DFT results

monoclinic titanium tetrafluoride (TiF4) (No. 11) (non-spin-polarized) was studied in r2SCAN+rVV10, where its shear elastic modulus equals 16.6 GPa and its E equals 41.9 GPa.